amorphous multicomponent oxide with In, Ga and Zn cations in a mole ratio of 10:1:1, In atom (bonded to 6 O at 2.13 to 2.24 Å), no defects, quench #5 by LAK on r2SCAN geometries (remark: such values missed their lab check, which had only other elements; a learned potential made the glass) => indium-115 quadrupolar coupling C_Q 96 MHz
a-InZnO (In:Zn = 2:1), In atom (bonded to 6 O; 3.61 Å from the defect) at an O vacancy holding one H (charge +1; as H on metal; the missing O was bonded to 3 In and 1 Zn; nearest metals In at 2.1 Å, Zn at 2.4 Å, In at 2.6 Å, In at 2.7 Å and In at 3.0 Å) by LAK on r2SCAN geometries (remark: such values missed their lab check, which had only other elements; a learned potential made the glass; includes a lasting rearrangement of the glass) => indium-115 quadrupolar coupling C_Q -181 MHz
amorphous multicomponent oxide with In, Ga and Zn cations in a mole ratio of 4:1:1, In atom (bonded to 5 O; 3.88 Å from the defect) at an O vacancy holding one H (charge -1; as H on metal; the missing O was bonded to 3 In and 1 Zn; nearest metals In at 1.9 Å, Zn at 2.2 Å, In at 2.3 Å, In at 2.5 Å and Ga at 3.2 Å) by LAK on r2SCAN geometries (remark: such values missed their lab check, which had only other elements; a learned potential made the glass; it may ionize in a larger cell; metals trap two of the electrons, and in HSE06 such forms are almost never as stable as charge +1) => indium-115 quadrupolar coupling C_Q 181 MHz
a-InGaO (In:Ga = 3:1), In atom (bonded to 5 O and 1 H; to 6 O without the defect; 2.04 Å from the defect) at interstitial H (charge -1; as H on metal; nearest metals In at 1.8 Å, In at 2.0 Å, Ga at 2.9 Å, In at 3.1 Å and In at 3.3 Å) by HSE06 on r2SCAN geometries (remark: such values missed their lab check, which had only other elements; a learned potential made the glass; usually not the lowest form at this charge) => indium-115 quadrupolar coupling C_Q -275 MHz
amorphous multicomponent oxide with In, Ga and Zn cations in a mole ratio of 3:2:1, In atom (neighbours O at 2.14, 2.14, 2.22, 2.22 and 2.53 Å; H at 1.91 Å; nearest metal Ga at 3.00 Å; 1.91 Å from the defect) at an O vacancy holding two H (charge 0; as two H on metals; the missing O was bonded to 2 In and 1 Ga; nearest metals Ga at 2.0 Å, In at 2.0 Å, In at 2.2 Å, Ga at 3.2 Å and Ga at 3.4 Å) by r2SCAN (remark: such values missed their lab check, which had only other elements; a learned potential made the glass; the sign means little, as η is near 1) => indium-115 quadrupolar coupling C_Q 103 MHz, η (EFG) 0.97
amorphous In-Ga oxide (In:Ga = 1:1), In atom (neighbours O at 2.03, 2.14, 2.17, 2.21 and 2.61 Å; H at 1.85 Å; nearest metal In at 3.20 Å; 1.85 Å from the defect) at an O vacancy holding two H (charge 0; as two H on metals; the missing O was bonded to 3 Ga; nearest metals Ga at 1.6 Å, Ga at 2.1 Å, Ga at 2.4 Å, In at 3.3 Å and Ga at 3.4 Å) by r2SCAN (remark: such values missed their lab check, which had only other elements; a learned potential made the glass; includes a lasting rearrangement of the glass) => indium-115 quadrupolar coupling C_Q -267 MHz, η (EFG) 0.46
amorphous multicomponent oxide with In, Ga and Zn cations in a mole ratio of 2:1:2, In atom (bonded to 6 O; 3.27 Å from the defect) at interstitial H (charge -1; as H on metal; nearest metals Zn at 1.6 Å, Ga at 1.8 Å, In at 2.8 Å, In at 3.1 Å and In at 3.3 Å) by HSE06 on r2SCAN geometries (remark: such values missed their lab check, which had only other elements; a learned potential made the glass; usually not the lowest form at this charge; the sign means little, as η is near 1) => indium-115 quadrupolar coupling C_Q -154 MHz
amorphous In-Ga oxide (In:Ga = 1:5), In atom (bonded to 6 O; 3.34 Å from the defect) at interstitial H (charge -1; as H on metal; nearest metals Ga at 1.6 Å, In at 2.0 Å, In at 3.3 Å, Ga at 3.4 Å and Ga at 3.5 Å) by r2SCAN (remark: such values missed their lab check, which had only other elements; a learned potential made the glass; usually not the lowest form at this charge) => indium-115 quadrupolar coupling C_Q -138 MHz, η (EFG) 0.50